Crystal	Symmetry	Case	Method	Surface formation energy [J m⁻²]
Cd3SSeTe(010)	#9	7.5 Å thin film	DFT-PBEsol	0.3